Computed values

Compound & Symmetry & System & experimental value & Theory & Remark & Result \\
\hline
amorphous SiO2 with a surface OH density of 4.1 nm⁻² & - & band of the bend of OH bonded to Si (mixed with the Si-O stretch of OH bonded to Si; O-C stretch of CH3 bonded to O; 2 modes per cell) at the reacting site after the step O-H* + Si(nPr)(OMe)3 → O-Si(nPr)(OMe)2* + MeOH, cell area 1.5 nm² & - & r2SCAN+rVV10 & such values missed their lab check in r2SCAN+rVV10; one small patch, and a learned potential made the glass; the product may have lower forms & harmonic frequency ω of the band's lowest-frequency mode 1038 cm-1; upper end of the band's harmonic frequency range 1063 cm-1; harmonic vibrational frequency for an electric field normal to the surface 1062 cm-1; harmonic wavenumber for an electric field parallel to the surface 1051 cm-1 \\
the reaction Ru(C2H5)Cp(CO)2* → Ru(CH3CH)Cp(CO)2* + H* on Ru(10-15) precovered with 8.9 NH per nm² & - & 1.69 nm² cell & - & r2SCAN+rVV10//rev-vdW-DF2 & the same calculation in rev-vdW-DF2 missed its lab check on clean surfaces' barriers; it binds differently on the clean surface & transition-state destabilization relative to the clean surface, both energies referenced to the gas (positive = less stable) 1.29 eV \\
SiH3(NiPr2) adsorbed on bare wurtzite ZnO(10-10) & - & coverage 0.75 per nm², reacted: split into SiC6H16N (on O and Zn) and H (on Zn), 1 Si-H bond opened & - & RPBE-D3//r2SCAN+rVV10 & not checked against measurements; other products may be lower & reactive adsorption energy relative to the gas-phase molecule (negative = exothermic) -2.57 eV \\
amorphous In-Zn oxide (In:Zn = 5:1) & - & O atom (bonded to 2 In and 2 Zn; 3.74 Å from the defect) at interstitial H (charge -1; as a hydroxyl; nearest metals Zn at 2.5 Å, Zn at 2.6 Å, In at 2.7 Å, In at 2.7 Å and In at 2.8 Å) & - & DFT (r2SCAN) & not checked against measurements; a learned potential made the glass; it may ionize in a larger cell; metals trap two of the electrons, and in HSE06 such forms are almost never as stable as charge +1; without the cell's charged background, about 0.2 eV higher per unit of positive charge; with the core hole its sign may differ & initial-state O 1s core-level binding energy shift relative to the O average in the defect-free film 0.57 eV; O 1s binding energy shift without final-state effects, relative to the same atom in the absence of the defect -0.02 eV \\
Si–N bond-breaking reaction between HF2⁻ and a cluster mimicking silicon nitride (Si(OH)3-NH2) under aqueous conditions & - & 4 added explicit waters, c(etchant) = 1 mol/L, along the associative path & - & LC-ωPBE-D3(BJ)/SMD//B3LYP-D4 & this method missed its lab check & ΔGRC relative to isolated reactants (T = 25 °C) 0.9 kJ mol⁻¹; Gibbs free energy of the first transition state (Si-F bond formation) relative to the separated reactants at 25 °C 26.3 kJ mol⁻¹; ΔG(INT) vs. separated reactants (adduct, 25 °C) -29.4 kJ mol⁻¹; Gibbs free energy of TS2 (Si–N bond cleavage) relative to the separated reactants at 25 °C -8.7 kJ mol⁻¹; free energy of the product complex with respect to the isolated reactants at 25 °C -29.2 kJ mol⁻¹ \\
clean (110) surface of GaSb & - & reaction H2S(g) → SH* + H* (dissociative adsorption; SH goes to the Ga atom and H to the Sb atom) at two bonded surface atoms (bare Ga and bare Sb), 1.58 nm² surface cell & - & r2SCAN+rVV10 & - & zero-point energy correction to the activation energy from the adsorbed state -0.10 eV; ZPE(TS) − ZPE(separated reactants) -0.03 eV; ΔZPE_ads before reaction 0.07 eV; zero-point vibrational energy (ZPVE) correction to the reaction energy of the product relative to the separated reactants 0.02 eV \\
Co & P63/mmc & (40-43) surface, unreconstructed, terrace ending in a close pair of planes, vicinal to (10-11), lowest-energy edge termination in PBEsol, whose least coordinated atom is Co with 8 neighbours & Co (phase not stated): work function = 5 eV (clean surface in vacuum) & DFT (PBEsol) & not checked against measurements & E_vac − EF 4.93 eV \\
a-Hf2Si2O5N2 & - & reaction Si-O + NH3 → Si-NH2 + H-O of one molecule with one Si-O bond, at one 1.61 Å bond picked for a low transition state, with the attacked Si bonded to 3 O and 1 N, and the leaving O to 1 Si and 1 Hf at an angle of 166° to the bond, at the transition state & - & r2SCAN+rVV10 & a learned potential made the glass; other bonds change too; the highest of 2 saddles; the attacked bond doesn't fully break; a higher saddle may lie on the way & imaginary wavenumber ν̃‡ with the spectator glass atoms fixed 177 cm-1; Si–O distance (attacked atom to leaving atom) 1.69 angstrom; Si–N distance (attacked atom to the molecule's N) 2.44 angstrom; N(molecule)–H(transferred) distance 3.41 angstrom; distance of the transferred hydrogen atom from the leaving oxygen atom 0.99 angstrom \\